According to r2SCAN on HSE06 geometries, a nearest-neighbor Be_Ga–V_Ga pair in monoclinic Ga2O3 (charge -1, spin 1/2, on the Ga site with 4 O at a mean 1.84 Å and the Ga site with 6 O at a mean 2.00 Å, about C1 symmetry, nucleus: Ga with 5 O at 1.86 to 2.05 Å, 2.72 Å from the atom with the most spin) (remark: this charge is never the stable one; the ground state is unsure; the isotropic part lacks core polarization; in a test radical the isotropic part was over 25% off the all-electron value) has an isotropic hf interaction constant a of ⁶⁹Ga of -9.97 MHz and an axial hyperfine coupling constant b of ⁶⁹Ga (with A∥ = a + 2b) of 0.98 MHz.

According to r2SCAN, a nearest-neighbor C_Si–O_C pair in zinc-blende SiC (3C polytype, charge +1, C3v symmetry, local vibrational mode: the highest of 2, mostly of atoms other than the defect's C and O, in a phonon gap) (remark: its lab check passed, but had no case like this) has a ¹²C→¹³C isotope shift of the harmonic frequency for the defect's C atom of -1.3 cm^-1.

According to rev-vdW-DF2, Al(CH3)2I on the Al/Cu-terminated η2-CuAl(001) surface, with a the longest and b the shortest cell axis has a minimum adsorbate–surface Al–Cu distance of 2.38 Å, a shortest aluminum-aluminum bond from adsorbate to surface of 2.71 Å, a minimum adsorbate–surface C–Al distance of 2.19 Å, a minimum adsorbate–surface I–Al distance of 2.78 Å, a maximum Al–C bond distance in the adsorbate of 2.18 Å and an Al–I bond length in the adsorbate of 2.78 Å.

At the PBEsol on r2SCAN+rVV10 geometries level, a shorted capacitor of polar (Pca21) HfO2 (001) between Ti-ended TiN(111) electrodes (8 cation planes thick, rock-salt TiN strained to fit the film, abrupt single-domain model, polarization counted from cubic fluorite, with 1 O added for each outermost cation at its top interface, polarized toward the top interface) (remark: not checked against measurements; includes any change in the interface's reconstruction) shows an uncorrected ΔEox (stoichiometric → oxidised interface, vs. O2 at 0 K) of -5.16 eV per O added.